Formula; Symmetry; System; Method; Remark; Result
WMoSe4; -; sheet; PBE0@PBE; -; calculated smallest direct gap 2.730 eV
fluorite-type nickel disilicide; -; -2% uniaxial strain along [111]; LDA; -; calculated band gap 0.00 eV
LaBiGa2O6 (lanthanum bismuth gallium oxide); P-3m1, No. 164; -; r2SCAN; -; volume 13.8 Å³/atom
Ge1 S4 Sc2; I-4m2, No. 119; -; LDA; doubtful: the gap is so narrow that the bands may be crossed or inverted; calculated smallest direct gap 0.742 eV